First-principles data

Crystal & Theory & Result \\
\hline
Cd-MOF-74 with Mg substituted at 1 of the six metal sites and H on the linker rings & the DFT code (rVV10) & host–guest binding energy for PH3 70.9 kJ mol⁻¹; host–guest binding energy for CO2 44.9 kJ mol⁻¹; limiting pore aperture 11 Å \\
Mg MOF-74 with Mn on 2 of six sites and Cl on its rings & r2SCAN-D4 & host–guest binding energy for PH3 73.2 kJ mol⁻¹; density 1.24 g/cm3; diameter of the largest included sphere (Di) 9.93 Å; limiting pore aperture 8.5 Å \\
Zn-MOF-74 with Mg substituted at 1 of the six metal sites and Cl on the linker rings & r2SCAN-D4 & host–guest binding energy for PH3 80.1 kJ mol⁻¹; host–guest binding energy for CO2 56.8 kJ mol⁻¹; diameter of the largest included sphere (Di) 9.56 Å; limiting pore aperture 8.1 Å \\
Cd-MOF-74 with Mg substituted at 3 of the six metal sites and F on the linker rings & the DFT code (rVV10) & host–guest binding energy for PH3 83.7 kJ mol⁻¹; density 1.28 g/cm3; diameter of the largest included sphere (Di) 11.8 Å; limiting pore aperture 10 Å \\
Mg-MOF-74 with Ni substituted at 1 of the six metal sites and N on the linker rings & r2SCAN-D4 & host–guest binding energy for PH3 91.8 kJ mol⁻¹; density 1.00 g/cm3; diameter of the largest included sphere (Di) 11.1 Å; limiting pore aperture 10 Å \\
Mg MOF-74 with Cd on 1 of six sites and F on its rings & PBE-D3 & host–guest binding energy for PH3 78.7 kJ mol⁻¹; host–guest binding energy for CO2 43.5 kJ mol⁻¹; limiting pore aperture 10 Å \\
Cd-MOF-74 with Ca substituted at 3 of the six metal sites and Cl on the linker rings & the DFT code (rVV10) & host–guest binding energy for PH3 83.9 kJ mol⁻¹; density 1.33 g/cm3; limiting pore aperture 8.7 Å \\
Zn-MOF-74 with Mn substituted at 3 of the six metal sites and F on the linker rings & r2SCAN-D4 & host–guest binding energy for PH3 71.8 kJ mol⁻¹; density 1.29 g/cm3; diameter of the largest included sphere (Di) 11.5 Å; limiting pore aperture 10 Å \\